formula; space group; system; theory; remark; result; observed
chalcopyrite CuBSe2; I-42d; face: (0 0 1); a learned potential, on slabs that it relaxed and DFT didn't; -; "mean surface energy γ of the equilibrium morphology (slabs relaxed by ML force field, not by DFT) 0.53 J/m^2; percentage area of the dominant form in the equilibrium habit, from slabs optimised with a machine-learned interatomic potential and not DFT 50 %; equilibrium morphology flatness from MLFF-optimised slabs without DFT re-optimisation 1; Wulff shape elongation (MLIP-relaxed slabs, no DFT relaxation) 1.19; equilibrium morphology sphericity (slabs optimised by ML potential, not by DFT) 0.90; Wulff area fraction of {001} from slabs relaxed with a machine-learned potential and not with DFT 0.00 %"; -
K₂AuBi; Cmcm, no. 63; -; r2SCAN+rVV10; -; "G 8 GPa; Young's modulus (Y) 22 GPa"; -
Mg3BN3; P4/mmm; Zn on B's site; the study of a defect (r2SCAN, against HSE06's band edges); -; "energy of formation of the defect with the Fermi energy at the gap centre, in the growth limit that favours it 1.32 eV; defect formation energy E_f (most stable site, EF at mid-gap, growth conditions favoring the defect) 1.32 eV"; -
(011̄2) Mn₁₂Ge₅ surface; R32, no. 155; -; r2SCAN; on the first side of (01−12), with the saddle 0.25 eV below the gas; ΔE‡_diss from H₂O(g) (r²SCAN) 0.00 eV; -
Y2Ni12Sb7; P-6; -; r2SCAN; -; "ρ 8.55 g/cm3; decomposition energy (negative if stable) 63 meV atom⁻¹; E_coh per atom 4.24 eV atom⁻¹; total DOS at the Fermi energy 0.52 per eV per atom"; -
Ba2GeSe; C2/m; -; r2SCAN; -; formation energy from the elements -1.4 eV atom⁻¹; -
Ba4Zr3TiO12; I4mm; (100) surface; r2SCAN; with the H2O split; "H₂O adsorption energy at a metal or metalloid cation site -1.49 eV; E_ads(H₂O) − E_ads(NH₃) on a metal or metalloid ion -0.45 eV"; -
RhSbAs; P2₁/c, no. 14; -; r2SCAN+rVV10; -; volume per atom 20 Å3/atom; -
Cu₈As; I4/mmm, no. 139; -; r2SCAN; -; "ρ 8.98 g/cm3; decomposition energy (negative if stable) 28 meV atom⁻¹; E_coh per atom 3.75 eV atom⁻¹; total DOS at the Fermi energy 0.32 per eV per atom"; -
LiCu₃TiSe₄; P4̄3m, no. 215; -; derived from HSE06, and from the study of doping limits (r2SCAN+rVV10, against HSE06's band edges); -; separation of the n-type and p-type Fermi-level pinning energies 1.45 eV; -
(0 2 1) Zn₇BeTe₈O₃₂ surface; C2, no. 5; -; r2SCAN; -; surface formation energy 0.8 J/m^2; -
(1 1 2) Tb₂Ni₂Sn surface; Immm, no. 71; NSP calculation; r2SCAN; -; workfunction 3.6 eV; -
HoCuS₂; Pnma, no. 62; -; r2SCAN; 4f levels left out; theoretical direct band gap 1.97 eV; -
Zr₅Al₃C; P6₃/mcm, no. 193; interstitial Cu; r2SCAN; -; "binding energy of a single interstitial Cu atom -1.02 eV; V(host + one Cu atom) − V(host) 13.2 Å3; net cell magnetic moment change ΔM for one added Cu atom 0.00 Bohr magnetons"; -
Rh₃SbTe; Cmcm, no. 63; -; r2SCAN+rVV10; -; "ρ 10.49 g/cm3; decomposition energy (negative if stable) 13 meV atom⁻¹; E_coh per atom 4.93 eV atom⁻¹; total DOS at the Fermi energy 0.60 per eV per atom"; -
zinc-blende magnesium monoxide; -; -; r2SCAN; -; "ρ 2.82 g/cm3; decomposition energy (negative if stable) 151 meV atom⁻¹; E_coh per atom 5.10 eV atom⁻¹"; "MgO (Fm-3m): cohesive energy 242 kcal/mol (heat of vaporization); MgO (periclase, Fm-3m): density 3581 kg/m³ (X-ray density)"